DFT results

Si2GeO6 (space group C222), +2% uniaxial strain along [100], other dimensions held / PBEsol+D3 / strain-induced change in total energy 3.019 meV per atom / axial stress under uniaxial loading (tensile positive) 3.349 GPa
orthorhombic tridymite (SiO2) (space group C2221), +1.5% biaxial strain in the (001) plane / DFT-PBEsol / strain-induced change in total energy 0.790 meV per atom / mean in-plane stress σ$_∥$ (positive = tensile) 0.840 GPa
hexagonal GaScO$_3$ (space group P6$_3$/mmc, hexagonal), +1.2% biaxial strain in the (11-20) plane / DFT-PBEsol / strain-induced change in total energy 2.882 meV per atom / mean in-plane stress σ$_∥$ (positive = tensile) 3.503 GPa
rhombohedral GaAl$_3$S$_6$ (space group R3, rhombohedral), +1.5% uniaxial strain along [0001] / DFT-PBE / strain-induced change in total energy 1.834 meV per atom / axial stress under uniaxial loading (tensile positive) 2.202 GPa
tetragonal TiZrS$_4$ (space group I-4m2, tetragonal), +2% biaxial strain in the (110) plane / PET-OMat-S (machine-learned potential) / strain-induced change in total energy 3.358 meV per atom / mean in-plane stress σ$_∥$ (positive = tensile) 1.186 GPa
tetragonal Ti$_2$TaBa$_3$O$_9$ (space group P4/mmm, tetragonal), +1.5% uniaxial strain along [110] / DFT-PBE / strain-induced change in total energy 2.260 meV per atom / axial stress under uniaxial loading (tensile positive) 3.687 GPa
monoclinic SnGeGaSb$_3$Te$_8$ (space group Pm, monoclinic), +2.4% uniaxial strain along [010], other dimensions held / PBE+D3(BJ) (remark: doubtful) / strain-induced change in total energy 3.698 meV per atom
rhombohedral NbTaAg$_2$O$_6$ (space group R3, rhombohedral), +1.5% biaxial strain in the (0001) plane / PET-MAD-S 1.6 (machine-learned potential) / strain-induced change in total energy 4.382 meV per atom / mean in-plane stress σ$_∥$ (positive = tensile) 3.629 GPa
monoclinic ZnMgO$_2$ (space group Cm, monoclinic), -2% uniaxial strain along [100] / rigid-ion Morse (force field) / strain-induced change in total energy 1.144 meV per atom / axial stress under uniaxial loading (tensile positive) -1.454 GPa
monoclinic Ni$_5$Fe$_3$Mn$_2$ (space group P2/m, monoclinic), +1.5% biaxial strain in the (001) plane / MACE-MPA-0 (machine-learned potential) / strain-induced change in total energy 3.983 meV per atom / mean in-plane stress σ$_∥$ (positive = tensile) 3.507 GPa
trigonal MoWS$_4$ (space group P-3m1, trigonal), +0.5% biaxial strain in the (0001) plane / PBE+D3(BJ) / strain-induced change in total energy 0.784 meV per atom / mean in-plane stress σ$_∥$ (positive = tensile) 1.435 GPa
tetragonal RuSrO$_3$ (space group I4/mcm, tetragonal), +2.4% uniaxial strain along [100] / SevenNet-0 (machine-learned potential) / strain-induced change in total energy 2.600 meV per atom / axial stress under uniaxial loading (tensile positive) 2.786 GPa
B2 RuAl (space group Pm-3m), -2.4% uniaxial strain along [001] / SevenNet-l3i5 (machine-learned potential) / strain-induced change in total energy 6.159 meV per atom / axial stress under uniaxial loading (tensile positive) -6.105 GPa
monoclinic Sn$_2$Ge$_3$Si$_3$ (space group Cm, monoclinic), -2% uniaxial strain along [100] / DFT-PBEsol / strain-induced change in total energy 4.026 meV per atom / axial stress under uniaxial loading (tensile positive) -2.579 GPa
monoclinic Mo$_3$W (space group C2/m, monoclinic), -0.5% biaxial strain in the (010) plane / PET-OMat-S (machine-learned potential) / strain-induced change in total energy 1.092 meV per atom / mean in-plane stress σ$_∥$ (positive = tensile) -2.225 GPa
monoclinic Mg$_4$Se$_3$Te (space group Cm, monoclinic), -1.5% biaxial strain in the (001) plane / PET-MAD-S 1.6 (machine-learned potential) / strain-induced change in total energy 2.468 meV per atom / mean in-plane stress σ$_∥$ (positive = tensile) -0.956 GPa
hexagonal Co$_6$NbTa (space group P-6m2, hexagonal), -2.4% biaxial strain in the (0001) plane / PET-MAD-S 1.6 (machine-learned potential) / strain-induced change in total energy 21.67 meV per atom / mean in-plane stress σ$_∥$ (positive = tensile) -13.10 GPa
monoclinic Zr$_2$Hf$_3$N$_5$ (space group C2/m, monoclinic), +4.5% biaxial strain in the (001) plane / SevenNet-l3i5 (machine-learned potential) / strain-induced change in total energy 62.65 meV per atom / mean in-plane stress σ$_∥$ (positive = tensile) 17.36 GPa
Sn2S3Se (space group Imm2), +1.5% biaxial strain in the (001) plane / DFT-PBEsol / strain-induced change in total energy 1.924 meV per atom / mean in-plane stress σ$_∥$ (positive = tensile) 0.957 GPa
monoclinic Ga$_3$Sc$_2$YN$_6$ (space group C2, monoclinic), +1.5% biaxial strain in the (010) plane / PET-OMat-S+D3(BJ) (machine-learned potential) / strain-induced change in total energy 6.154 meV per atom / mean in-plane stress σ$_∥$ (positive = tensile) 5.837 GPa
BaCaHfTiO6 (space group I-4), -3% biaxial strain in the (001) plane / PW91 (remark: doubtful: it includes the strain energy of another functional's geometry) / strain-induced change in total energy 54.49 meV per atom
2H-InAs, +1.5% shear strain between [1-100] and [11-20] / DFT (LDA) / strain-induced change in total energy 0.455 meV per atom / shear stress 0.384 GPa
rhombohedral PbCdSSe (space group R3m, rhombohedral), +2% biaxial strain in the (10-10) plane / rev-vdW-DF2 / strain-induced change in total energy 5.171 meV per atom / mean in-plane stress σ$_∥$ (positive = tensile) 1.608 GPa
orthorhombic PtSi$_2$C$_2$Sn (space group Imm2, orthorhombic), -1% uniaxial strain along [100] / DFT-PBE / strain-induced change in total energy 1.316 meV per atom / axial stress under uniaxial loading (tensile positive) -2.960 GPa